compound & functional & remark & result \\
\hline
trigonal Te (10-10)/tetragonal CuInSe2 (101) heterointerface & r²SCAN+rVV10 with HSE06 band edges & - & valence offset (film less substrate) 0.541 eV; conduction offset (film less substrate) 0.212 eV \\
rock-salt NdS (100)/cubic BaSe (100) junction & r²SCAN+rVV10 & - & shortest distance across 3.17 Å; interface dipole 0.0875 eV \\
triclinic Ca2V2O7 (001)/hexagonal WS2 (0001) junction & r²SCAN+rVV10 & - & work of separation 0.356 J/m²; shortest distance across 2.77 Å; interface dipole 0.0987 eV \\
PtSeTe/BiClTe bilayer & r²SCAN+rVV10 with HSE06 band edges & this method failed a lab check: barrier for holes & hole barrier from the lower sheet into the upper -1.10 eV \\
D0a TaNi3 (001) contact to tetragonal ThOTe (001) & r²SCAN+rVV10 with HSE06 band edges & this method failed a lab check: a barrier's change between two metals on one substrate & electron barrier -0.156 eV; hole barrier 0.698 eV \\
CaI2/phosphorene bilayer & r²SCAN+rVV10 & - & binding energy 11.6 meV/Å²; spacing 3.69 Å; interface dipole -0.114 eV \\
SnS2/GeSe bilayer & r²SCAN+rVV10 with HSE06 band edges & unreliable, as it has next to no gap & electron barrier from the lower sheet into the upper -1.29 eV \\
TiNBr/BiOI bilayer & r²SCAN+rVV10 & - & binding energy 10.8 meV/Å²; spacing 3.60 Å; interface dipole 0.000587 eV \\
P-421c Pd4S(001) on Pm-3m RbHgF3(100) & r²SCAN+rVV10 & - & shortest distance across 2.09 Å; interface dipole 0.112 eV \\
cubic ScS (100) contact to rock-salt MgO (100) & r²SCAN+rVV10 with HSE06 band edges & this method failed a lab check: a barrier's change between two metals on one substrate & electron barrier 2.19 eV; hole barrier 4.51 eV \\
bcc Ta (100)/orthorhombic AlInN2 (010) [wurtzite (10-10)] junction & r²SCAN+rVV10 & this method failed a lab check: work of separation & work of separation 3.17 J/m² \\
H impurity in Ni at T = 600 K & DFT (r2SCAN) & - & free energy of segregation to grain boundaries -0.286 eV; segregation energy at the deepest site -0.306 eV; volume added per dissolved atom 2.16 Å³ \\